Simulation summary

RPBE predicts that AsH$_{3}$ adsorbed on the bare (100) facet of Cu (non-dissociative adsorption, θ = 0.99 nm⁻²) has a shortest interfacial As-Cu bond, adsorbate As to substrate Cu of 2.48 Å.